First-principles data

compound, symmetry, system, method, result, measured
(112) Be2GeS4 surface, "I-4, no. 82", -, r2SCAN+rVV10, surface energy 0.77 J/m², -
Cu6In5AlO12, P-31m, "temperature: 300, grain: 50", r2SCAN+U, lattice thermal conductivity in its best direction at 300 K by the Boltzmann equation in r2SCAN+U 16.18 W/(m K); mean lattice thermal conductivity with one isotope of each element at 300 K by the Boltzmann equation in r2SCAN+U 15.63 W/(m K); share of the heat-carrying phonons' scattering that is by four-phonon collisions at 300 K by the Boltzmann equation in r2SCAN+U 16.3 %; free path beyond which half of the heat is carried at 300 K by the Boltzmann equation in r2SCAN+U 148.4 nm; lattice thermal conductivity along a at 300 K by the Boltzmann equation in r2SCAN+U 16.18 W/(m K); lattice thermal conductivity along b at 300 K by the Boltzmann equation in r2SCAN+U 16.18 W/(m K), -
HfGe2, Fddd, (311) surface, r²SCAN, work function 4.28 eV, -
Bi2CdMnO6, R3, -, "r2SCAN+U, an upper bound", depth of the polar well -24.5 meV per atom; barrier to reversing the polarisation 90.3 meV per atom, -
LiAl3GeSb2, P3m1, carriers: holes, "a thermal average over PBEsol's bands (fitted to HSE06's, with spin-orbit coupling)", holes' conductivity mass on HSE06's bands 0.342 mₑ, -
Sc3S4, "C2/m, no. 12", -, r2SCAN+rVV10, volume 20.3 Å³ per atom, -
LiLuMo2O8, I-4, -, HSE06, theoretical band gap 4.62 eV, "LiLuMo2O8 (scheelite-type, I41/a): band gap 3.58 eV"
CsHgSbTe3, "Pmn21, no. 31", -, r²SCAN, theoretical least direct gap 1.11 eV, -
Bi7Te10I, P3m1, -, rev-vdW-DF2, magnetic moment 0.00 μB per atom, -
Zn2Sc2O5, R3m, -, r²SCAN, lattice thermal conductivity along a at 300 K by the Boltzmann equation in r2SCAN 11.79 W/(m K); lattice thermal conductivity along b at 300 K by the Boltzmann equation in r2SCAN 11.79 W/(m K); lattice thermal conductivity along c at 300 K by the Boltzmann equation in r2SCAN 8.13 W/(m K); free path beyond which half of the heat is carried at 300 K by the Boltzmann equation in r2SCAN 32.6 nm; mean lattice thermal conductivity with one isotope of each element at 300 K by the Boltzmann equation in r2SCAN 10.75 W/(m K); share of the heat-carrying phonons' scattering that is by four-phonon collisions at 300 K by the Boltzmann equation in r2SCAN 9.0 %, -
Ta3N, "R-3c, no. 167", -, r²SCAN, theoretical band gap 0.00 eV, -
Mn6WO12, "R-3, no. 148", -, r²SCAN, bulk modulus 176 GPa, -
(112) LiThSb2 surface, "P4/nmm, no. 129", -, r2SCAN+rVV10, surface energy 0.96 J/m², -
Ca5Zr3Nb2C4O6, "R-3m, no. 166", -, r²SCAN, magnetic moment 0.00 μB per atom, -
SrAcGaTiO6, "P42/mmc, no. 131", -, PBE0, theoretical least direct gap 5.56 eV; theoretical band gap with spin-orbit coupling 5.56 eV; density 7.30 g/cm³; energy above competing phases 7 meV/atom, -
KNa2As, "Fm-3m, no. 225", -, HSE06, theoretical band gap 1.33 eV, -
CsHf3Bi5, "P6/mmm, no. 191", -, r²SCAN, volume 34.2 Å³ per atom, -
WMoN4, P-6m2, -, G0W0 from r2SCAN (with r2SCAN's spin-orbit coupling added), theoretical least direct gap by G0W0 with spin-orbit coupling 1.32 eV; theoretical excess of the least direct gap over the band gap by G0W0 with spin-orbit coupling 0.00 eV, -
MgPd, P4/mmm, -, r²SCAN, density 6.94 g/cm³; energy above competing phases -79 meV/atom; cohesive energy 3.63 eV/atom; states at Fermi level 0.35 per eV per atom, -
WMoO6, P-1, -, r2SCAN+U, formation energy -2.04 eV per atom, -
IrPtGa3, "Pnc2, no. 30", -, r²SCAN, volume 15.7 Å³ per atom, -
MgTiN2, "I-42d, no. 122", -, HSE06, theoretical least direct gap 3.82 eV, -
MnTe5, "Cmmm, no. 65", -, r2SCAN+rVV10, theoretical band gap 0.00 eV, -
LaP3N6, "Pa-3, no. 205", -, r²SCAN, magnetic moment 0.00 μB per atom, -